Simulation summary

Formula & Symmetry & Case & Theory & Electron affinity (EA) [eV] \\
\hline
CsK2Cl3 & Immm & (010) surface, 6.6 Å film & HSE06 & 0.93 \\
La2GeI2 & P-3m1 & sheet, 2 layers & HSE06+D3(BJ) & 4.46 \\